Computed values

[DFT (r2SCAN)] Ga4AsTe3 (Cmmm, No. 65): density of states within about 0.2 eV of the Fermi energy = 0.283 states/eV per atom
[DFT (LDA)] TiNbCo3Al3 (Pmm2, No. 25): density of states within about 0.2 eV of the Fermi energy = 1.115 states/eV per atom, spin polarization near E_F = -21.33 %, largest on-site spin moment = 0.771 μB
[r²SCAN+D3(BJ)] Ta2VS6 (P-31m, No. 162): density of states within about 0.2 eV of the Fermi energy = 0.325 states/eV per atom, spin polarization near E_F = 32.97 %, largest on-site spin moment = 1.984 μB
[hybrid DFT (HSE06)] Ni5GaP (P4/mmm, No. 123), +1% isotropic strain within the (100) plane: density of states within about 0.2 eV of the Fermi energy = 0.099 states/eV per atom, E(ε) − E(0) = 2.051 meV per atom, half-trace of the in-plane stress tensor (compression negative) = 2.869 GPa
[DFT (r2SCAN)] CrN (P63/mmc, No. 194), -3% axial strain along [1-100] at fixed cross-section: density of states within about 0.2 eV of the Fermi energy = 0.643 states/eV per atom, E(ε) − E(0) = 16.15 meV per atom, tension-positive uniaxial stress = -21.57 GPa
[r²SCAN+SOC] HfVSeTe3 (Pm, No. 6): density of states within about 0.2 eV of the Fermi energy = 0.358 states/eV per atom, largest on-site spin moment = 1.783 μB, largest magnitude of the atomic orbital moment μ_L = 0.009 μB
[MS0] UMn2Sn2 (I4/mmm) (remark: not the ground state; doubtful: the average over energy may be far from the value at the Fermi level itself, and can even change the other way): density of states within about 0.2 eV of the Fermi energy = 1.118 states/eV per atom
[DFT (r2SCAN)] B4AlP3Sb2 (Imm2): density of states within about 0.2 eV of the Fermi energy = 0.152 states/eV per atom
[HISS] TaMoRuCo4Rh (Amm2, No. 38): density of states within about 0.2 eV of the Fermi energy = 0.352 states/eV per atom
[WC] Mg2Al6N (Fm-3m, No. 225), lattice parameters set to Mg2Sc6N values: density of states within about 0.2 eV of the Fermi energy = 0.425 states/eV per atom
[SCAN+rVV10] Ru2Ge (P-62m, No. 189): density of states within about 0.2 eV of the Fermi energy = 0.691 states/eV per atom
[vdW-DF2] Ti4Al (I4/mmm, No. 139): density of states within about 0.2 eV of the Fermi energy = 1.351 states/eV per atom